Calculated properties

Si(111) with a full layer of H, one on each top Si atom, etch step (*Si)GeH(OH)2 + H2O(g) → *SiH + GeH(OH)3(g) (H2O breaking the last Ge-Si back bond), 1.15 nm² surface cell; ωB97M-V//r²SCAN+rVV10 (remark: not checked against measurements); adsorption energy of the reactant in the initial state, negative when bound: -0.38 eV; net reaction energy including product desorption, relative to the separated reactants: 0.12 eV; reaction energy with products still adsorbed, relative to the separated reactants: -0.13 eV; energy change on desorption of the gaseous product: 0.24 eV